| Formula | Space group | Case | Theory | Result | experimental value |
|---|---|---|---|---|---|
| Al3As2Sb (100) surface | Imm2 | 6.2 Å slab | HSE06 | ionization energy 5.65 eV | - |
| carborundum (11-20) surface | R-3m | 4.6 Å slab | PBE | γ_surf 2.24 J m⁻² | SiC (hexagonal, P63mc): mean surface energy 3 J/m² |
| Ga2Al2N3P | P3m1 | v_{P}^{0} center, periodic cell with 32 atoms | PBE+D4 | density of states within about 0.4 eV of the Fermi energy 0.110 states/eV per atom | - |
| TiRu3O8 | Cmmm | N_{O} center (site 3 of 3), 1 out of 16 | MACE-MPA-0 (machine-learned potential) | substitutional energy 2.34 eV | - |